According to r2SCAN, tetragonal Ru4FeAl5 (space group P4/mmm, No. 123) has a DOS within ~0.2 eV of EF of 0.608 states/eV per atom, a spin polarisation near the Fermi level of -11.58 % and a largest on-site spin moment of 2.428 μ_B.

At the HSE12 level, the (110) facet of tetragonal Zr5Ti4Ir4 (space group I4/m, No. 87) (film 7.5 angstroms in thickness) shows a DOS within ~0.2 eV of EF of 0.443 states/eV per atom.

According to HSE12, tetragonal TmFe2Si2 (space group I4/mmm, No. 139) has a DOS within ~0.2 eV of EF of 0.184 states/eV per atom, a spin polarisation near the Fermi level of 5.04 % and a largest on-site spin moment of 1.966 μ_B.

At the PBEsol level, rhombohedral LaYS2 (space group R-3m, No. 166) shows a DOS within ~0.2 eV of EF of 0.500 states/eV per atom and an average band velocity magnitude at EF of 6.494 10⁵ m/s.

At the HSE06 level, the (110) facet of orthorhombic V2RhPt3 (space group Pmm2, No. 25) (film 4.4 angstroms in thickness) shows a DOS within ~0.2 eV of EF of 0.430 states/eV per atom.

At the MS-PBEl level, the (110) facet of tetragonal TiW4 (space group I4/m, No. 87) (film 14.9 angstroms in thickness) shows a DOS within ~0.2 eV of EF of 0.748 states/eV per atom.

At the HSE12s level, the (110) surface of Ti2ZnO (space group Cmcm) (8.7 Å film) shows a DOS within ~0.2 eV of EF of 0.453 states/eV per atom.

According to r2SCAN+rVV10, the (0001) facet of rhombohedral Rh2NiAl4 (space group R-3m, No. 166) (film 13.3 angstroms in thickness) has a DOS within ~0.2 eV of EF of 0.328 states/eV per atom.

At the r2SCAN+SOC level, rhombohedral Sc2PBi (space group R-3m, No. 166) shows a DOS within ~0.2 eV of EF of 0.331 states/eV per atom and an average band velocity magnitude at EF of 4.816 10⁵ m/s.

According to HISS, the (110) facet of tetragonal MoCo2Al (space group P4/mmm, No. 123) (film 9.5 angstroms in thickness) has a DOS within ~0.2 eV of EF of 0.431 states/eV per atom.

According to HSE06, the (110) facet of tetragonal HfNb2CN2 (space group I4mm, No. 107) (film 6.7 angstroms in thickness) has a DOS within ~0.2 eV of EF of 0.221 states/eV per atom.

At the r2SCAN+D3(BJ) level, the (110) surface of MgScCu2 (space group Fm-3m) (6.7 Å film) shows a DOS within ~0.2 eV of EF of 0.624 states/eV per atom.

At the HSE06 level, tetragonal Mg4RhNi (space group P4/mmm, No. 123) (remark: doubtful) shows a DOS within ~0.2 eV of EF of 0.327 states/eV per atom.

According to PBEsol, the (001) surface of TaAsTe (space group Immm) (19.3 Å film) has a DOS within ~0.2 eV of EF of 0.603 states/eV per atom.

At the r2SCAN level, the (11-20) facet of trigonal TiWN2 (space group P3m1, No. 156) (film 4.6 angstroms in thickness) shows a DOS within ~0.2 eV of EF of 0.372 states/eV per atom.

At the r2SCAN+D3(BJ) level, the (010) facet of orthorhombic Mg8Ag2In (space group Imm2, No. 44) (film 14.2 angstroms in thickness) (remark: doubtful) shows a DOS within ~0.2 eV of EF of 0.418 states/eV per atom.